At the r2SCAN level, the γ-line for a rigid shift of 1/3[$\bar{1}$2$\bar{1}$0] on the (10$\bar{1}$1) plane of Ru (P6$_{3}$/mmc) (remark: not checked against measurements) shows an unstable stacking energy, atoms relaxed only perpendicular to the fault plane of 1709 mJ/m², a normalised shear displacement at the peak of the γ-line, out-of-plane relaxation only of 0.5 and an ideal shear strength (atoms relaxed only normal to the slip plane) of 23.65 GPa.
According to rev-vdW-DF2//r2SCAN+rVV10, the reaction C2H5* → H* + C2H4(g) (β-hydride elimination; the group's β H atom goes to a surface Ga atom that is two bonds from its site) at two bonded surface atoms (Ga-C2H5 and N-H) on GaN (10$\bar{1}$0) surface, otherwise clean (1.32 nm² simulation cell) (remark: not checked against measurements) has a reaction energy to the separated products of 2.07 eV, a reaction energy to the adsorbed products, before desorption of 1.30 eV and a ΔE$_{des}$ of the gaseous product of 0.78 eV.
According to HSE06 on r2SCAN+rVV10 geometries, polar orthorhombic (Pca21) ZrO2 with Al on 6.25% of the cation sites and compensating vacancies on 1.56% of the O sites (clamped to the polar phase's (001) plane at 0% biaxial strain, in its own lowest orientation, one quasi-random Zr30Al2O63 cell) (remark: not checked against measurements) has a theoretical E$_{g}$ (counting any defect levels) of 5.15 eV.
At the HSE06 on r2SCAN+rVV10 geometries level, the tetragonal (P42/nmc) phase of HfO$_{2}$ doped with Al on 12.5% of cation sites, with 3.12% of the O sites vacant for charge compensation (lattice-matched to the polar phase's (111) plane under 0% biaxial strain, own minimum-energy orientation, cation disorder from a single Hf$_{28}$Al$_{4}$O$_{62}$ SQS) (remark: not checked against measurements; the tetragonal cell is distorted, and is tetragonal only on average) shows a theoretical E$_{g}$ (counting any defect levels) of 5.91 eV.
According to r2SCAN+rVV10, a freestanding (110)-oriented cubic Fm-3m HfO$_{2}$ thin film with a thickness of 7 cation layers (clean surface, symmetry-constrained) (remark: this method missed its lab check; keeps its phase only while its symmetry is held) has a percentage change from bulk in the separation of cation layers 1 and 2 (labelled from the surface inwards, mean of upper and lower faces) of -21.8 %, a percentage change from bulk in the separation of cation layers 2 and 3 (labelled from the surface inwards, mean of upper and lower faces) of 12.7 % and a percentage change from bulk in the separation of cation layers 3 and 4 (labelled from the surface inwards, mean of upper and lower faces) of -3.0 %.
According to rev-vdW-DF2, Pt(MeCp)Me3 adsorbed on bare cubic TaN(100), distorted (adsorbed as the whole molecule, 0.65 per square nanometre) (remark: partly dissociated, with a bond stretched by over 18%; the thin slab distorts; the surface is metastable, as it has a lower form) has a minimum Pt-Ta distance between adsorbate Pt and surface Ta of 2.68 Å.
At the LAK on r2SCAN geometries level, a Ga atom (bonded to 4 O; 3.34 Å from the defect) at an O vacancy (charge +2; the missing O was bonded to 2 In, 1 Ga and 1 Zn; nearest metals In at 2.0 Å, Zn at 2.1 Å, Ga at 2.3 Å, In at 2.8 Å and In at 2.8 Å) in amorphous InGaZnO4 (cooled at 3 K/ps) (remark: such values missed their lab check; a learned potential made the glass; includes a lasting rearrangement of the glass) shows a gallium-71 quadrupolar coupling C_Q of 24.3 MHz.
At the HSE06 ΔSCF on r2SCAN+rVV10 geometries level, a surface N atom (bonded to 2 Si, and to Hf of the adsorbate; 1.5 Å below the adsorbate-free surface's top heavy atom) beside the adsorbed product of the step N-H* + HfI4 → N-HfI3* + HI on β-Si$_{3}$N$_{4}$ (0001) with surface densities of 6.0 nm⁻² for NH$_{2}$ and 6.0 nm⁻² for NH (0.67 nm⁻² coverage) (remark: its lab check passed, but had no case like this; the product may have lower forms) shows a N 1s core ionization energy (relative to the vacuum level of the surface with no adsorbate, calibrated using one experimental peak) of 399.95 eV and a binding energy offset of the nitrogen 1s photoemission peak from the substrate's own peak of -0.49 eV.
At the PBEsol level, the C interstitial in NiAl (Pm$\bar{3}$m) (remark: not checked against measurements) shows a defect formation energy relative to the lowest-energy C site at the Ni-rich limit where a native defect becomes spontaneous of 0.27 eV, a defect formation energy relative to the lowest-energy C site at the Al-rich limit where a native defect becomes spontaneous of 0.31 eV and a defect formation energy relative to the lowest-energy C site, with chemical potentials halfway between their extremes of 0.00 eV.
At the PBEsol on r2SCAN geometries level, an extra Ba atom in hydrogenated amorphous silicon carbonitride (SiCN:H) with 39% H (charge +1, Fermi level at mid-gap, mean over cells' lowest sites) (remark: not checked against measurements; the glass is a bond-switching model; charge or spin leaves the guest in some cells; the glass settled further in some cells; this method may prefer other sites) shows a solution energy with bulk barium as the reference state of 0.05 eV and a dissolution energy with respect to a free Ba atom of -2.06 eV.
According to optB88-vdW//rev-vdW-DF2, the reaction CH3CHCH2* → CH3CHCH* + H* on Al/Sc-terminated Al3Sc(111) (remark: the same calculation in rev-vdW-DF2 missed its lab check) has a forward activation barrier from the adsorbed reactant of 0.93 eV and a transition-state level on the energy profile, with the gas-phase reactant as zero of 0.06 eV.
According to ωB97X-D3(BJ), gaseous SeO2Br2⁺ (doublet, cation of: dibromodioxoselenium) (remark: the ion is at best metastable) has a minimum Hirshfeld spin population on any O atom of 0.00, a maximum Hirshfeld spin population on a single O atom of 0.82, a minimum Hirshfeld spin population on any Br atom of 0.00 and a maximum Hirshfeld spin population on a single Br atom of 0.16.
At the r2SCAN+rVV10 level, pseudomorphic copper on niobium (110) shows a lower principal misfit strain (positive if stretched) (against its own fcc (111)) of 6.8 %, a higher principal misfit strain (positive if stretched) (against its own fcc (111)) of 30.8 % and a biaxial misfit strain relative to bcc (110) at equal atomic volume (tensile positive) of 16.5 %.
At the DD-r2SCAN level, a pair made of a substitutional Ge impurity at the Zr site and the O self-interstitial in monoclinic ZrO$_{2}$ (P2$_{1}$/c) (lowest formation energy configuration for each q) (remark: not checked against measurements) shows an ε(0/2−) − E$_{v}$ of 2.76 eV, a dε(0/-2)/dP, referenced to the VBM of -24 meV/GPa and a linear pressure coefficient of E$_{CBM}$ − ε(0/-2) of 26 meV/GPa.
At the LAK on r2SCAN geometries level, an O atom (of a hydroxyl; neighbours Zn at 2.09 Å (which has 4 O), Zn at 2.10 Å (4 O), In at 2.21 Å (5 O); H at 0.983 Å; 0.98 Å from the defect) at an O vacancy holding two H (charge +2; as one H on metal and a hydroxyl; the missing O was bonded to 3 In and 1 Ga; nearest metals Ga at 1.8 Å, In at 2.3 Å, In at 2.3 Å, In at 2.3 Å and In at 3.5 Å) in amorphous In-Ga-Zn oxide (In:Ga:Zn = 5:1:3) (remark: such values missed their lab check; a learned potential made the glass) shows a ¹⁷O C_Q of -5.53 MHz and an EFG tensor asymmetry of 0.65.
At the r2SCAN+rVV10 + transition-state theory with a kT/h prefactor level, V_O near the interfaces of SiO$_{2}$ on polar-terminated GaN (6.1 Å into the amorphous SiO2 from interface 1, the Ga face, (0001), of GaN against SiO2, total charge 0, reaction: Si-Si + H2O → Si-OH + H-Si) (remark: one path at one site in one model; may include a change elsewhere in the stack; not checked against measurements) shows a decadic logarithm of the forward rate constant in 1/s, corrected for zero-point energy, at 125 °C of 1.0, a decadic logarithm of the forward rate constant in 1/s, corrected for zero-point energy, at 400 °C of 6.1, a log10 of the ZPE-corrected reverse rate constant in s⁻¹ at 125 °C of -32.0 and a log10 of the ZPE-corrected reverse rate constant in s⁻¹ at 400 °C of -13.4.
According to LDA on r2SCAN+rVV10 geometries, a w-AlN(0001) capacitor (Ni(110) electrodes, shorted, V = 0) (monodomain ferroelectric 8 cation layers thick, fcc Ni constrained to its in-plane lattice, abrupt interfaces) (remark: not checked against measurements) has an E$_{⊥}$ in the film (normal to the film plane, negative if opposing P) of -3.1 MV/cm.
According to r2SCAN, the polar Pca2₁ phase of HfO$_{2}$ with 3.12 cat.% Ca and compensating vacancies on 1.56% of O sites ((111) epitaxial film, -2% biaxial strain, alloy modeled by one Hf$_{31}$CaO$_{63}$ SQS) (remark: not checked against measurements) has a lattice parameter a of 5.204 Å, a lattice parameter b of 5.001 Å and a lattice constant c of 5.048 Å.
At the rev-vdW-DF2 level, SiH2CH3 adsorbed on Si-terminated ZrSi2(021) (axes c < a < b) shows a net Bader charge of the adsorbate of -0.08 e, a work function shift on adsorption at 1 adsorbate per 0.92 nm² of -0.53 eV and a highest harmonic wavenumber of the adsorbate of 3021 1/cm.
According to ωB97M-V/SMD//B3LYP-D4, the first transition state for Si-N bond cleavage in the silicon nitride cluster model Si(NH$_{2}$)$_{2}$(OH)-NHSiH$_{3}$ by NH$_{3}$ in water (3 further explicit waters, etchant at 1 mol/L, associative path; at this point: Si-N forms) has a Si-N Wiberg bond order (bond to the leaving group) of 0.77, a net atomic charge of the silicon centre from intrinsic atomic orbitals of 1.77 e, an IAO charge on the leaving N of -1.19 e and a WBI(Si–N, forming) of 0.14.
According to r2SCAN, Bi-substituted 3C-SiC (F-43m, 1.56% of the Si sublattice, dopant concentration 7.6×10²⁰ cm⁻³) (periodic dopants in charge state q = 0, undoped lattice parameters from r2SCAN, w/o SOC) (remark: not checked against measurements) has a doping-induced valence band edge shift (aligned at the host cores) of -0.031 eV, a fraction of spectral weight preserved at the valence band edge of 98 %, a Bi-projected weight of the valence-band edge of 0.6 %, a ΔE$_{CBM}$ (doped minus undoped, host cores aligned) of -0.021 eV, a CBM spectral weight of 98 % and a proportion of the CBM wavefunction residing on Bi of 2.8 %.
At the r2SCAN+rVV10 level, bis(cyclopentadienyl)cobalt adsorbed on a full inhibitor layer of acetylacetone (enol) (bound by Hacac → C5H7O2* + ½ H2; 2.7 per nm²), less one molecule per cell, on bare (0001) face of cobalt (1.47 nm² periodic slab model) shows a shortest adsorbate–surface C–Co distance (C of the adsorbate, Co of the surface) of 2.31 Å, a h(Co) of the precursor above the uppermost heavy atom of the unperturbed layer of 1.1 Å and a Q$_{Bader}$(adsorbate) of -0.03 e.
According to B2GP-PLYP-D3(BJ)//ωB97X-D3(BJ), the gas-phase ion-pair formation e⁻ + V(NEtMe)2 → V(NEtMe)⁻ + NEtMe⁺ (rearranged) + e⁻ (remark: not checked against measurements) has a 0 K thermochemical threshold energy of 7.93 eV.
According to harmonic transition-state theory on RPBE//rev-vdW-DF2, the reaction Al(CH3CH(CH2)CH3)2(CH3)* → Al(CH3CH(CH2)CH3)(CH3)* + CH3CH(CH2)CH3* on Al-terminated Al3Ti(110) (remark: the reactant is unbound in this method, so this means little) has a log10 of the forward rate coefficient in s⁻¹ at 200 °C of 8.8, a log10 of the forward rate coefficient in s⁻¹ at 300 °C of 9.4 and a log10 of the forward rate coefficient in s⁻¹ at 400 °C of 9.9.
According to r2SCAN molecular dynamics, one impact of a neutral 15 eV Ar atom on uncovered W(110) substrate (incident perpendicular to a 0 K slab, targeted 0.1 Å from the uppermost W atom, undeflected path passing 0.10 Å from a top W atom and 1.48 Å from one 2.1 Å below the top, depths positive below and negative above the uppermost host atom) (remark: one trajectory, not a mean) has a depth of the impinging particle after 51 fs of simulation time of -2.16 Å, a depth of the impinging particle after 61.7 fs of simulation time of -2.81 Å and a depth of the impinging particle after 72.2 fs of simulation time of -3.46 Å.
At the r2SCAN level, the As interstitial in alpha-Al$_{2}$O$_{3}$ (at the lowest point of the migration energy curve) (remark: not checked against measurements) shows a lowest principal value of the elastic dipole tensor for q = -1, E$_{F}$ = E$_{VBM}$ (positive = expansive) of 21.0 eV, an intermediate principal double-force moment of the defect (elastic dipole, positive = expansive), charge -1, Fermi level at the top of the valence band of 52.0 eV and a most positive principal value of the elastic dipole tensor for charge state -1, Fermi level pinned at the VBM (positive for an expansive defect) of 59.7 eV.
According to HSE06, the nitrogen dangling bond with two N–Si back bonds near the interface between SiO$_{2}$ and Si$_{3}$N$_{4}$ (within non-crystalline Si$_{3}$N$_{4}$, 3.7 Å from interface no. 2) (remark: one site in one model; this method missed its lab check) has a 0/-1 trap level above the valence band edge of amorphous Si$_{3}$N$_{4}$ of 1.11 eV.
According to ωB97M-V//r2SCAN+rVV10, the reaction CH3* + H* → CH4(g) (recombinative desorption) at two top atoms that surface each other across a trough (Ga-CH3 and As-H) on otherwise clean GaAs(110) (1.35 nm² cell) (remark: not checked against measurements) has a reaction energy to the separated products of -0.56 eV, a reaction energy to the adsorbed products, before desorption of -0.78 eV and a ΔE$_{des}$ of the gaseous product of 0.22 eV.
According to ωB97M-V//PBE0-D3(BJ), the gas-phase reaction AsH2(NiPr2) → AsH3 + iPrN=CMe2 (remark: not checked against measurements) has an enthalpy change of the reaction at 298 K of 28.0 kJ/mol, a Δ$_{r}$G (298 K, 1 bar) of -24 kJ/mol, a Δ$_{r}$G (500 K, 1 bar) of -59 kJ/mol and a Δ$_{r}$G (700 K, 1 bar) of -93 kJ/mol.
According to PBEsol, Zr$_{5}$Sn$_{3}$ (P6$_{3}$/mcm) (r²SCAN geometry) has an areal ballistic conductance for transport normal to the (0001) plane of 0.322 ×10¹⁵ S/m², an areal ballistic conductance for transport normal to the (10$\bar{1}$0) plane of 0.213 ×10¹⁵ S/m², an areal ballistic conductance for transport normal to the (11$\bar{2}$0) plane of 0.216 ×10¹⁵ S/m² and an areal ballistic conductance for transport normal to the (10$\bar{1}$1) plane of 0.293 ×10¹⁵ S/m².
At the detailed balance with unit sticking on optB88-vdW//rev-vdW-DF2 level, Hhfac adsorbed on Rh(211) (Hhfac: hexafluoroacetylacetone (enol)) (remark: the same calculation in rev-vdW-DF2 missed its lab check on binding energies) shows a log₁₀ of the desorption rate coefficient in s⁻¹ at 200 °C of -4.5, a log₁₀ of the desorption rate coefficient in s⁻¹ at 300 °C of -0.5 and a log₁₀ of the desorption rate coefficient in s⁻¹ at 400 °C of 2.4.
At the rev-vdW-DF2 level, CoH(PF$_{2}$)(PF$_{3}$) adsorbed on the Al/Co-terminated CoAl(110) surface shows a net Bader charge of the adsorbate of -0.74 e, a work function shift on adsorption at 1 adsorbate per 0.91 nm² of 0.53 eV and a highest harmonic wavenumber of the adsorbate of 1470 1/cm.